Nb₂Hf₂Se₃STe₄ (No. 1) by HSE06+D3(BJ) (remark: doubtful: it includes the strain energy of another functional's geometry) => formation enthalpy -0.9 eV/atom
FeCo2Si2 (Pmma) by r2SCAN meta-GGA (remark: doubtful: it includes the strain energy of another functional's geometry) => formation enthalpy -0.3 eV/atom
Ti4Al3 (P63/m), (0001) surface, 11.2 Å film by SG4 => work function φ 4.3 eV
ZnCu₂SiS₃Se (No. 8), (010) surface plane, 11.1 Å thick film by r2SCAN meta-GGA => IP 5.7 eV
Ga₂In₂P₃Sb (No. 6), arsenic on the antimony site (AsSb), site fraction 1/4 by GGA-PBEsol => ΔE_sub -0.8 eV
IrCa₃Ba (No. 166), cesium on the barium site (CsBa), site fraction 1/7 by MACE-MPA-0 (machine-learned potential) => ΔE_sub 0.5 eV
Sn4S3SeTe4 (P3m1), Bi substituting for Sn (site 1 of 4), 1 in 12 by rVV10 => density of states N(E) averaged over approximately EF ± 0.4 eV 0.498 states/eV per atom
B2 PdCu (Pm-3m), Ti substituting for Cu, 1 in 16 by r2SCAN meta-GGA => density of states N(E) averaged over approximately EF ± 0.4 eV 0.449 states/eV per atom
SnCd₂Br₆ (No. 12) by SOGGA => computed band-gap energy 2.1 eV
Sn₂Pb₅Se₂Te₅ (No. 8), gallium on the tin site (GaSn) (next to 3 Se and 3 Te), site fraction 1/6 by SevenNet-0 (machine-learned potential) => ΔE_sub 0.3 eV
Pd₆ScLa (No. 123), neutral lanthanum monovacancy (VLa), 32-atom simulation cell by r2SCAN meta-GGA => mean radial displacement of the defect's first coordination shell (positive outward) -0.098 Å, maximum host-atom displacement Δr_max 0.180 Å
ZnBeTe₂ (No. 122), gallium on the zinc site (GaZn), site fraction 1/8 by GGA-PBEsol (remark: doubtful) => net μ_spin per cell 0.100 Bohr magnetons, largest local spin magnetic moment μ_spin 0.025 Bohr magnetons
W₃NbTa₂ (No. 65) by MACE-MPA-0 (machine-learned potential) => softest optical mode frequency at q = 0 (negative if unstable) 113.1 1/cm
Cu₃AgNi (No. 160), (112̄0) surface plane, 5.2 Å thick film by GGA-PBEsol => surface formation energy 1.7 J m-2
Mo2S2SeTe (Pm) by MACE-MPA-0+D3(BJ) (machine-learned potential) => softest optical mode frequency at q = 0 (negative if unstable) 89.09 1/cm
CoCr₂ (No. 139) by MACE-MPA-0 (machine-learned potential) => shear modulus (VRH average) 51.20 GPa, VRH Young's modulus 140.5 GPa, single-crystal elastic constant C11 317.0 GPa, single-crystal elastic constant C12 90.10 GPa, single-crystal elastic constant C13 133.1 GPa, single-crystal elastic constant C33 301.2 GPa
Pt₂Co (No. 141), (001) surface plane, 17.2 Å thick film by MEAM (force field) => surface formation energy 2.3 J m-2
AlTiLaGe₂ (No. 119), (100) surface plane, 10.2 Å thick film by HSE06 hybrid DFT (remark: doubtful: this k-mesh is coarse for a metal) => work function φ 4.1 eV
RhRb₃F₆ (No. 2), neutral rubidium monovacancy (VRb) (7-fold site), 30-atom simulation cell by r2SCAN+D3(BJ) => net μ_spin per cell 1 Bohr magnetons, largest local spin magnetic moment μ_spin 0.322 Bohr magnetons
TaSiTe (P4/nmm), sheet, 3 layers by r2SCAN+D3(BJ) => work function φ 4.3 eV
ZnAs2 (P21/c), Mn substituting for Zn (site 1 of 2), 1 in 8 by HSE06 hybrid DFT => computed largest Eg near the Fermi energy 0.636 eV, computed HOMO-LUMO energy gap ΔEHL 0.636 eV, net μ_spin per cell 5 Bohr magnetons, largest local spin magnetic moment μ_spin 4.350 Bohr magnetons [measured: undoped ZnAs2 (P21/c): band gap = 0.92 eV]
Zn₃CdS₂Se₂ (No. 160), neutral zinc monovacancy (VZn) (next to 4 S), 32 atoms per supercell, pure elements as reference by HSE06 hybrid DFT (remark: doubtful: it includes the strain energy of another functional's geometry) => defect formation enthalpy ΔHf 5.2 eV
Zn₃BeS₂Se₂ (No. 35), neutral selenium monovacancy (VSe), 32-atom simulation cell by r2SCAN meta-GGA => mean radial displacement of the defect's first coordination shell (positive outward) -0.280 Å, maximum host-atom displacement Δr_max 0.592 Å
BaSrMgIn (F-43m) by HSE06 hybrid DFT (remark: doubtful: it includes the strain energy of another functional's geometry) => formation enthalpy -0.3 eV/atom
cubic double perovskite strontium aluminum tantalate, indium on the tantalum site (InTa), site fraction 1/4 by MS0 (remark: doubtful) => net μ_spin per cell 1.999 Bohr magnetons
zinc-blende ZnSe (F-43m), Ag substituting for Zn, 1 in 16 by GGA-PBEsol => ΔE_sub 1.9 eV
Cr₂Ba₃S₆ (No. 167), neutral native barium interstitial (Baᵢ), 44-atom simulation cell by vdW-DF2 (remark: not the ground state) => net μ_spin per cell 26 Bohr magnetons, largest local spin magnetic moment μ_spin 3.458 Bohr magnetons
Ag₂Ba₄N, film, in (010) orientation,, with a thickness of about 12 Å, orientation given in the ordered crystal's own axes by HSE06 hybrid DFT => work function φ 2.1 eV
Co₃Ti, film, in (0001) orientation,, ca. 8 Å thick, outermost titanium exchanged for tantalum by GGA-PBEsol => net spin moment 0.7 μB per atom
Ir₃Fe (No. 123), calcium on the iron site (CaFe), site fraction 1/8 by GGA-PBEsol => density of states N(E) averaged over approximately EF ± 0.4 eV 1.045 states/eV per atom, spin polarisation in the vicinity of the Fermi level 3.72 %, net μ_spin per cell 2.839 Bohr magnetons, largest local spin magnetic moment μ_spin 2.442 Bohr magnetons
TaNbW14 (Cmmm) by GGA-PBEsol => density of states N(E) averaged over approximately EF ± 0.4 eV 0.422 states/eV per atom
Ag₂Te₂Se (No. 12), (100) surface plane, 3.5 Å thick film by vdW-DF2 => density of states N(E) averaged over approximately EF ± 0.2 eV 0.692 states/eV per atom